Computed values

formula; space group; case; theory; remark; result; measured
wurtzite GaN; -; Si_N defect, total magnetic moment 1 μB for q = 0 and 0 μB for q = -1; HSE06; -; "(1-/0) defect level above the top of the valence band 1.76 eV; (1-/0) defect level below the bottom of the conduction band 1.45 eV"; GaN (P63mc): defect level above the valence band = 0.19 eV (for Si, acceptor), defect level above the valence band = 224 meV (for Si, acceptor on N site, low concentration)
bixbyite In2O3; Ia-3; interstitial Al, in the lowest form on its migration path; r2SCAN; not checked against measurements; "Ω_rel for q = +3 with EF at the valence-band maximum 21.1 Å³; relaxation volume for q = +3, EF at the CBM 37.3 Å³"; -
sulfur at the Σ3 (110) twist boundary in body-centered cubic molybdenum; -; 1 solute atom per 0.84 nm²; r2SCAN; not checked against measurements; free-surface segregation energy, ΔE_seg^FS, relative to substitutional solute in bulk Mo, for the lowest-energy site on either fracture surface (negative = segregation favored) -4.62 eV; -
gas-phase reaction WF2 → WF + F; -; -; a collision-limit estimate on PBE0-D3(BJ); "not checked against measurements; spin-orbit coupling is treated only roughly; a ground state's spin is unsure"; "maximum possible log10 k∞ at 200 °C, k∞ in s⁻¹ -43.9; maximum possible log10 k∞ at 300 °C, k∞ in s⁻¹ -33.1; maximum possible log10 k∞ at 400 °C, k∞ in s⁻¹ -25.6"; -
gaseous YH3; -; name: yttrium trihydride; ωB97X-D3(BJ); -; "Hirshfeld charge on Y 0.82 e; net charge on each H atom from Hirshfeld population analysis -0.27 e"; -
amorphous Al₂O₃ surface with an OH density of 7.2 nm⁻²; -; reaction SiMe3Cl → SiC3H9* + Cl* (SiMe3Cl = chlorotrimethylsilane), surface cell area 1.11 nm²; ωB97M-V//r2SCAN+rVV10; "r2SCAN+rVV10 missed its lab check on barriers; one patch of a glass that a learned potential made; the slab has a lower form"; "reaction barrier from the adsorbed state 0.75 eV; ETS relative to the separated reactants 0.01 eV"; -
HfO₂:La,Sc (Pbcn, cation fractions 6.25% La and 6.25% Sc, compensating V_O on 3.12% of O sites); -; fully relaxed, single Hf₂₈La₂Sc₂O₆₂ SQS; r2SCAN+rVV10; -; "effective coordination of O atoms 2.8; average bond length lav of O 2.082 Å"; -
isolated neutral Sn–Te diatomic system; -; lowest-lying state found, unrestricted orbitals; scalar-relativistic r2SCAN; -; "twice the total spin projection (2S_z) at 0.35 Å 0.00; twice the total spin projection (2S_z) at 0.4 Å 0.00; twice the total spin projection (2S_z) at 0.45 Å 0.00; twice the total spin projection (2S_z) at 0.5 Å 0.00; twice the total spin projection (2S_z) at 0.7 Å 4; twice the total spin projection (2S_z) at 0.8 Å 2"; -
low-density amorphous InGaZnO₄ (4.75 g/cm³); -; "In atom (neighbours O at 2.07, 2.07, 2.12, 2.20 and 2.26 Å; nearest metal Zn at 2.78 Å; 2.59 Å from the defect) at an O vacancy (charge +1; the missing O was bonded to 2 In, 1 Ga and 1 Zn; nearest metals Ga at 2.1 Å, In at 2.1 Å, Zn at 2.6 Å, In at 2.6 Å and Zn at 3.5 Å)"; r2SCAN; "a learned potential made the glass; this form is never the stable one in HSE06"; "Ns↑ − Ns↓ in the atom's PAW sphere 0.003 electrons; atomic p spin population (PAW sphere) 0.000 electrons; net spin of d character in the atom's projector augmented-wave sphere 0.001 electrons"; -
dissociative electron attachment to gas-phase Si(SiCl₃)Cl₂ producing SiCl₂⁻ and SiCl₃; -; -; r2SCAN-D4//ωB97X-D3(BJ); not checked against measurements; 0 K thermochemical threshold energy 0.32 eV; -
amorphous oxide with a metal composition of In:Ga:Zn = 1:2:1; -; "Zn atom (bonded to 4 O; 3.75 Å from the defect) at an O vacancy holding one H (charge -1; as H on metal; the missing O was bonded to 1 In, 1 Ga and 1 Zn; nearest metals Ga at 1.7 Å, In at 2.1 Å, Zn at 2.5 Å, Ga at 2.9 Å and Ga at 3.1 Å)"; r2SCAN; "not checked against measurements; a learned potential made the glass; it may ionize in a larger cell; metals trap two of the electrons, and in HSE06 such forms are almost never as stable as charge +1; without the cell's charged background, about 0.2 eV higher per unit of positive charge; with the core hole its sign may differ"; "initial-state Zn 1s core-level shift (CLS) from the mean Zn binding energy in the defect-free film -0.15 eV; defect-induced initial-state shift in the Zn 1s binding energy of the same atom 0.05 eV"; -
LaPdPb; P6̄2m; r²SCAN geometry; LAK; -; "product of bulk resistivity and electron mean free path for current along a, with constant mean free path 60.9 ×10⁻¹⁶ Ω m²; ρλ along the c axis at constant λ 25.0 ×10⁻¹⁶ Ω m²; ρ·λ (constant-MFP model, with ρ taken as 3/Tr σ) 41.2 ×10⁻¹⁶ Ω m²"; -
gaseous HfOI2⁺; -; doublet, cation of: diiodooxohafnium; ωB97X-D3(BJ); -; "vibrational wavenumber in the harmonic approximation (mode 1 out of 6, lowest first) 93 cm-1; vibrational wavenumber in the harmonic approximation (mode 2 out of 6, lowest first) 122 cm-1; vibrational wavenumber in the harmonic approximation (mode 3 out of 6, lowest first) 138 cm-1; vibrational wavenumber in the harmonic approximation (mode 4 out of 6, lowest first) 177 cm-1; vibrational wavenumber in the harmonic approximation (mode 5 out of 6, lowest first) 218 cm-1; vibrational wavenumber in the harmonic approximation (mode 6 out of 6, lowest first) 1019 cm-1"; -
cubic diamond (C); -; O_C defect, q = +2, n_def = 1 × 10²⁰ cm⁻³, no scattering by free carriers; HSE06 (partly with r2SCAN force constants) + T-matrix and Boltzmann transport; "the same calculation in r2SCAN missed its lab check on dopants that give free carriers; from a small supercell, whose images affect the defect strongly"; "mode-averaged phonon-defect scattering rate at 4 THz with only the interatomic force constants (IFCs) perturbed 0.90 ns⁻¹; mode-averaged phonon-defect scattering rate at 6 THz with only the interatomic force constants (IFCs) perturbed 7.1 ns⁻¹; mode-averaged phonon-defect scattering rate at 8 THz with only the interatomic force constants (IFCs) perturbed 57 ns⁻¹; mode-averaged phonon-defect scattering rate at 12 THz with only the interatomic force constants (IFCs) perturbed 180 ns⁻¹; mode-averaged phonon-defect scattering rate at 16 THz with only the interatomic force constants (IFCs) perturbed 38 ns⁻¹; mode-averaged phonon-defect scattering rate at 24 THz with only the interatomic force constants (IFCs) perturbed 63 ns⁻¹"; -
α-quartz SiO2(0001) with 9.7 geminal silanols per nm²; -; recoil ejection of O from the surface, 12.93 eV primary knock-on atom O, 1.51 Å deeper than the outermost atom, 2 O–Si bonds to the slab, directed along the normal toward vacuum, 1.44 nm² cell, 0 K, one simulation; r2SCAN molecular dynamics; -; "potential energy gained by the system at time 58.15 fs 10.77 eV; potential energy gained by the system at time 74.65 fs 10.14 eV; potential energy gained by the system at time 92.65 fs 10.70 eV"; -
gas-phase DEA reaction IrHCl₂ + e⁻ → IrHCl⁻ + Cl; -; -; r2SCAN-D4//ωB97X-D3(BJ); not checked against measurements; 0 K thermochemical threshold energy 1.45 eV; -
decomposition of adsorbed Ta(NH₂)Br to adsorbed Ta(NH)Br and adsorbed H on the nitrogen-terminated (101̄1) face of ε-TaN; -; -; rev-vdW-DF2; this method puts whole depositions too far uphill; ΔE of reaction with adsorbates at infinite separation -0.99 eV; -
(2×1)-reconstructed Ge(100) surface with each dimer atom capped by a single H; -; etch step (*Ge)2(*GeH)GeH + H(g) → (*Ge)2GeH2 + *GeH• (H• breaking the Ge-Ge dimer bond), cell area 1.28 nm²; HSE06-D3(BJ)//r2SCAN+rVV10; its k-points omit Γ, so the gap may be too wide; "calculated thin-slab energy gap before the reaction step, taking surface states into account 1.74 eV; E_HOMO − E_vac of the slab before reaction -5.11 eV; slab LUMO energy vs. vacuum before the reaction step -3.37 eV; calculated electronic band gap of the product-adsorbed thin slab, with surface states included 1.29 eV"; -
net reaction Ru(CO)₅ → Ru + 5 CO (solid Ru, gas-phase Ru(CO)₅ and CO); -; -; ωB97M(2) with measured sublimation enthalpies; the same calculation in ωB97M-V missed its lab check; reaction enthalpy at 298 K 2.31 eV; -
reaction SiH3N(CH3)2* → N(CH3)2* + SiH3* on Si-terminated tetragonal MoSi2(112) precovered with 12.1 O per nm²; -; supercell area of 1.24 nm²; rev-vdW-DF2; "this method missed its lab check on clean surfaces' barriers; the layer has a lower arrangement that the search missed; the surface itself rearranges; may include a further rebuilding of the surface; any barrier to entering the layer is left out"; Ea,app (from the gas-phase reactant) -0.14 eV; -
free-standing ZrO₂ slab (parent phase: tetragonal P42/nmc, orientation: (101), cation layers: 5); -; indices referred to a 3.6 × 3.6 × 5.2 Å cell, in-plane lattice parameters optimized, as-cut areas used, clean surfaces; LDA on r2SCAN+rVV10 geometries; not checked against measurements; "surface energy γ (mean of both faces) 1.2 J/m2; relative energy with the bulk monoclinic (P21/c) phase set to zero 383.2 meV per cation; bulk energy of the parent phase with respect to monoclinic P21/c bulk 54.7 meV per cation; magnitude of the vacuum-level offset between the two faces 0.00 eV"; -
splitting of CH₃CH* into CH₃* and CH* on the NbSi₂(101̄2) surface with silicon as the outermost layer; -; -; rev-vdW-DF2; -; "C–C separation in the transition state of the bond undergoing scission 2.10 Å; abs(ν_imag) at the TS, rigid slab 521 cm-1; net atomic Bader charges summed over the adsorbate in the transition state -1.38 e; ZPVE correction to the forward barrier height -0.09 eV"; -
gaseous Si(OtBu)⁻; -; triplet, anion of: (tert-butoxo)silicon; ωB97X-D3(BJ); -; "Hirshfeld charge on Si -0.57 e; total Hirshfeld charge of the OC(CH₃)₃ fragment -0.43 e; spin population (Hirshfeld) of the silicon atom 1.72; sum of Hirshfeld atomic spin populations over the tert-butoxido ligand 0.29"; -
HfO2; Pca21; vacancy of O, on the O site with 4 Hf neighbours at a mean 2.18 Å, net spin 0 μB at charge +2 and 1 μB at charge +1, in a metastable form at charge +1; HISS; this method missed its lab check; "(1+/2+) defect level above the top of the valence band 4.40 eV; (1+/2+) defect level below the bottom of the conduction band 2.57 eV"; -
Ir(111) with a quarter monolayer of O adsorbed at fcc hollows in a (2×2) pattern; -; N atom (bonded to 2 H, and to 2 Ir of the surface) of intact adsorbed NH2, surface coverage 0.98 nm⁻²; r2SCAN ΔSCF on r2SCAN+rVV10 geometries; -; N 1s core-level binding energy (CLBE, Fermi-level reference, aligned to one measured peak) 398.39 eV; -
single H substituting for one O in amorphous In–Ga oxide of composition In:Ga = 1:2; -; q = -1, H–Ga = 1.62 and 1.79 Å, nearest O at 2.60 Å from H; r2SCAN; "a learned potential made the glass; this method's wavenumbers just missed their lab check"; "top harmonic frequency among the H vibrations 1852 cm-1; H Bader charge -0.47 e"; -
Ce:Hf₀.₅Zr₀.₅O₂ in the non-polar Pbcn phase, 6.25% Ce on cation sites; -; on a (111) polar-phase template at +3% epitaxial strain, in its own energetically favored orientation, one Hf₁₅Zr₁₅Ce₂O₆₄ quasirandom configuration; HSE06 on r2SCAN+rVV10 geometries; not checked against measurements; "top of the occupied states relative to that of the polar orthorhombic Pca2_1 film, anion-aligned -0.22 eV; conduction band edge relative to that of the polar Pca21 film, with levels aligned at the anions -0.03 eV"; -
tetragonal (P42/nmc) HfO2 with Y on 12.5% of the cation sites and compensating vacancies on 3.12% of the O sites; -; clamped to the polar phase's (001) plane at 0% biaxial strain, in its own lowest orientation, one quasi-random Hf28Y4O62 cell; r2SCAN+rVV10; the tetragonal cell is distorted, and is tetragonal only on average; "mean Bader charge on Y atoms 2.26 e; mean Bader charge on Hf atoms 2.73 e; mean Bader charge on O atoms -1.38 e"; -
vacant O site near the boundary between Al₂O₃ and GaN(0001); -; 0.8 Å into the amorphous Al2O3 from interface 1, the Ga face, (0001), of GaN against Al2O3, at a site bonded to 2 Al + 1 Ga, Fermi level at the VBM of GaN, against O2 molecules; HSE06; "one site in one model; a lower structure may be missing; not checked against measurements"; formation energy for a defect charge of +2 1.06 eV; -
product complex of the gas-phase protolysis Ir(MeCp)(chd) + N2H4 → Ir(NH2NH)(chd) + MeCpH; -; "singlet; MeCpH: 1-methylcyclopentadiene, chd: 1,3-cyclohexadiene"; ωB97X-D3(BJ); -; "separation of the hydrogen and carbon atoms between which the reaction forms a bond 1.10 Å; MBO of the H–C bond that forms in the reaction 0.90"; -
CH₃CHCH₃ on Al-terminated gamma-TiAl(110); -; -; RPBE//rev-vdW-DF2; the same calculation in rev-vdW-DF2 missed its lab check; formation energy relative to CH₄(g) and H₂(g) 2.62 eV; -
electron-attachment-induced cleavage of vapor-phase SiClBrI into neutral SiClBr and the atomic iodine anion; -; -; CCSD(T)//ωB97X-D3(BJ); not checked against measurements; 0 K thermochemical threshold energy -1.61 eV; -